At the r2SCAN meta-GGA level, nickel monosilicide (NiSi) (space group Pnma) shows a clamped-ion bulk modulus under uniform strain of 191 GPa.

According to DFT (PBEsol), the band of the antisymmetric N-H stretch of hydrogen-bonded NH2 bonded to Si (one mode per cell) at the reacting site after the step N-H* + MoF6 → N-MoF5* + HF on β-Si3N4(0001) surface terminated with 6.0 NH2 and 6.0 NH per nm² (1.5 nm² cell) (remark: the product may have lower forms) has a mean bond length ⟨r⟩ of the stretching bonds of 1.025 Å.

According to RPBE, Ni segregated at the Σ9 (221)[1-10] symmetric tilt grain boundary in fcc Ag (one solute atom per 0.76 nm²) (remark: only its sign in r2SCAN was checked against measurements) has a change in ideal work of separation per segregant atom, Rice-Wang thermodynamic model, segregant at its most favourable site on either fracture surface (negative if embrittling) of 0.05 eV.

According to one-shot HSE06 on r2SCAN+rVV10 orbitals and geometries, a freestanding anatase-phase (I41/amd) TiO2 nanosheet with (112) faces and 6 cation layers (with 2 H2O taken up on each face per 29 Å² cell) (remark: not checked against measurements; sensitive to the arrangement of H; one-shot gaps come out too wide in this compound; the k-mesh can miss a band edge) has an average bulk-based EA of the two surfaces of 3.23 eV.